{"formula": "hexagonal Mn4InSnC2", "sg": "P-6m2", "xc": "r2SCAN meta-GGA", "bulk modulus [GPa]": 110}
{"formula": "orthorhombic Dy2Ni2Al", "sg": "Immm", "xc": "r2SCAN meta-GGA", "bulk modulus [GPa]": 98}
{"formula": "B1 YSb", "xc": "r²SCAN+rVV10", "bulk modulus [GPa]": 66, "experiment": "bulk modulus 58 GPa"}
{"formula": "orthorhombic NbFeP", "sg": "Pnma", "xc": "r2SCAN meta-GGA", "bulk modulus [GPa]": 265}
{"formula": "Sn2TaSe6", "sg": "C2/m", "xc": "r²SCAN+rVV10", "bulk modulus [GPa]": 32}
{"formula": "trigonal AcPtI", "sg": "P-3m1", "xc": "r²SCAN+rVV10", "bulk modulus [GPa]": 30}
{"formula": "MgZn4S5", "sg": "P3m1", "xc": "r2SCAN meta-GGA", "bulk modulus [GPa]": 74}
{"formula": "orthorhombic CaLaAgSi3", "sg": "Fmmm", "xc": "r2SCAN meta-GGA", "bulk modulus [GPa]": 78}
{"formula": "ZrNiIrGa", "sg": "I-4m2", "xc": "r2SCAN meta-GGA", "bulk modulus [GPa]": 192}
{"formula": "cubic TiV4Mo", "sg": "F-43m", "xc": "r2SCAN meta-GGA", "bulk modulus [GPa]": 194}
{"formula": "monoclinic Cu2CdGeTe2S2", "sg": "C2", "xc": "r2SCAN meta-GGA", "bulk modulus [GPa]": 62}
{"formula": "tetragonal Sr3Cd8Ge4", "sg": "I4/mmm", "xc": "r2SCAN meta-GGA", "bulk modulus [GPa]": 53}
{"formula": "tetragonal MgIr2O6", "sg": "P4_2/mnm", "xc": "r2SCAN meta-GGA", "bulk modulus [GPa]": 227}
{"formula": "trigonal BaPtWO6", "sg": "P312", "xc": "r2SCAN meta-GGA", "bulk modulus [GPa]": 99}
{"formula": "Mg2ZrAg3", "sg": "P4/mmm", "xc": "r2SCAN meta-GGA", "bulk modulus [GPa]": 82}
{"formula": "half-Heusler MgNiSb", "sg": "F-43m", "xc": "r2SCAN meta-GGA", "bulk modulus [GPa]": 93}